First-principles data

IrCu2Al3 (0 1 0) in Cmmm, slab thickness = 12.5 Å / r²SCAN / N(E) within ~0.2 eV of E_F: 0.272 states/eV per atom
TiTaGeSi3 in C2 / RPBE / N(E) within ~0.2 eV of E_F: 0.269 states/eV per atom
HfTaN2 (11-20) in P-6m2, slab thickness = 6.0 Å / GGA-PBE / N(E) within ~0.2 eV of E_F: 0.412 states/eV per atom
TiSSe in P3m1, free-standing 2D crystal, 1L / GGA-PBEsol / N(E) within ~0.2 eV of E_F: 0.271 states/eV per atom
FeB, (010) film, about 7 Å thick / WC / N(E) within ~0.2 eV of E_F: 0.965 states/eV per atom / electron spin polarization in an energy window around E_F: -38.31 % / maximum local spin moment: 1.813 μB
γ′-NbCo3 / GGA-PBEsol / N(E) within ~0.2 eV of E_F: 0.975 states/eV per atom / Fermi velocity averaged over the Fermi surface: 2.672 10⁵ m/s
ZrTiSi2 (0 1 0) in P2_1/m, slab thickness = 3.7 Å / rVV10 / N(E) within ~0.2 eV of E_F: 0.766 states/eV per atom
Nb, (110) film, about 9 Å thick, with Ta for the outermost Nb / GGA-PBE / N(E) within ~0.2 eV of E_F: 1.509 states/eV per atom